Computed values

GeAs5 [C2/m] | PBEsol | D_calc 6.398 g/cm3 | mean nearest-neighbour distance 2.668 angstrom | cell length a 11.38 angstrom | b 3.788 angstrom | c-axis length 6.585 angstrom | conventional unit cell angle β 125.1 °
Ti4Mo2Si5 [#15], point defect Ge_Si (next to 4 Mo, 3 Si and 3 Ti), site fraction 1/20 | r²SCAN | substitution energy E_sub 0.5 eV
TaWS3Se, freestanding sheet | HSE06 (remark: doubtful) | vacuum work function 5.7 eV
Ba4Pd3Cu [#25] | r2SCAN+rVV10 | density of electronic states g(E) within roughly 0.4 eV on either side of the Fermi level 0.459 states/eV per atom
CsLiTeCl6 [#149] | SevenNet-l3i5+D3(BJ) (machine-learned potential) | elastic constant C11 25.29 GPa | elastic constant C12 14.69 GPa | elastic constant C13 11.87 GPa | elastic constant C33 17.77 GPa | elastic constant C44 5.08 GPa
Fe6Co2PdNi3 [#10], neutral point defect Ni_Fe (next to 2 Co, 4 Fe, 5 Ni and 1 Pd), 24-atom host supercell, chemical potentials taken from the elemental phases | r²SCAN (remark: doubtful: it includes the strain energy of another functional's geometry) | defect formation energy -0.1 eV
Mg4SnTe4Se [#8] | PBEsol | harmonic mean of the directional hole effective masses 0.927 mₑ | energy relative to the composition-weighted average of Mg4SnTe5 and Mg4SnSe5 in their Imm2 forms -2.472 meV/atom
CuCdHgGaSe4 [#5] | PBEsol | atomic volume 25 Å^3/atom
Pb3Sn2S4Se (100) [#107], 8.3 Å thick | HSE06 | mean nearest-neighbour distance 2.682 angstrom | separation of the film's two opposite outermost atomic planes 7.636 angstrom | shortest interatomic distance 2.575 angstrom
In5AlAs6 [#146], neutral point defect V_As (site 3 of 4), 48-atom host supercell, chemical potentials taken from the elemental phases | SevenNet-l3i5 (machine-learned potential) | defect formation energy 1.6 eV
ruthenium dioxide (110) [#12], 9.0 Å thick | PBEsol | density of electronic states g(E) within roughly 0.2 eV on either side of the Fermi level 0.514 states/eV per atom
Ta2Se [#129], point defect Cl_Se, site fraction 1/8 | SCAN+rVV10 | density of electronic states g(E) within roughly 0.4 eV on either side of the Fermi level 0.588 states/eV per atom
Ba3SiCl2 (100) [#71], 11.7 Å thick | r2SCAN+SOC (remark: doubtful: it includes the strain energy of another functional's geometry) | surface energy per unit area 0.6 J m⁻²
YTaN2O (010) [#26], 18.4 Å thick | r2SCAN+D3(BJ) | ionization energy 5.2 eV
Pt3PdNi4 [P4mm] | r²SCAN | net magnetization 0.6 Bohr magnetons per atom
open-framework silicon (Si24) [#63], point defect Na_Si (site 2 of 3), site fraction 1/36 | r2SCAN+rVV10 | calculated HOMO-LUMO gap 0.122 eV
In4GaTe3Se2 (010) [#160], 4.2 Å thick | HSE06 (remark: doubtful) | conduction band minimum below the vacuum level 4.3 eV
Bi2S3O12 [C2/c], Nb substituting for S (site 1 of 2), 1 in 6 | HSE06 (remark: doubtful: the run may have ended in a false, metastable or unconverged electronic or spin state) | calculated maximum gap around the Fermi energy 5.378 eV | calculated HOMO-LUMO gap 0.000 eV
K2TeSe3 [P21/c], (001) surface, 6.3 Å film | r²SCAN | calculated direct gap Eg,dir 2.285 eV
SrI2 [R-3m], sheet, 2 layers | r2SCAN+D3(BJ) | ionization energy 7.1 eV
CdHg4SeSTe3 [#6] | PET-MAD-S 1.6 (machine-learned potential) | atomic volume 32 Å^3/atom
MgP2H10O10 [#2] | HSE06+D3 | calculated maximum gap around the Fermi energy 7.201 eV | calculated HOMO-LUMO gap 7.201 eV
Rb2ZnAsH [#11], point defect Ga_Zn, site fraction 1/6 | GW (G0W0@r2SCAN) | calculated maximum gap around the Fermi energy 1.410 eV | calculated HOMO-LUMO gap 1.410 eV
HgGeSe [#156], point defect Ga_Hg, x_Ga = 16.7% | PBEsol+D3(BJ) | density of electronic states g(E) within roughly 0.4 eV on either side of the Fermi level 0.290 states/eV per atom